DFT results

Crystal & Case & Method & Remark & O–N bond distance [Å] & Wavenumber of the highest harmonic normal mode of the defect in a frozen host [cm-1] & q$_{Bader}$ of that O [e] & q$_{Bader}$ of that N [e] \\
\hline
N occupying the oxygen site in a-InGaZnO$_4$ cooled from the melt at 270 K/ps & charge +1, as N bonded to an O, with O bonded to Ga at 1.83 Å, In at 2.23 Å, Zn at 2.44 Å, and N bonded to Zn at 1.92 Å, In at 2.19 Å & DFT-r2SCAN & a learned potential made the glass & 1.548 & 719 & -0.93 & -0.81 \\
N on O's site in amorphous In-Ga-Zn oxide (In:Ga:Zn = 4:2:3) & charge +1, as N bonded to an O, with O bonded to Ga at 1.96 Å, Zn at 1.97 Å, Ga at 2.35 Å, and N bonded to Ga at 1.90 Å, In at 2.16 Å, In at 2.36 Å, Zn at 2.49 Å & DFT-r2SCAN & a learned potential made the glass & 1.576 & 718 & -0.92 & -0.93 \\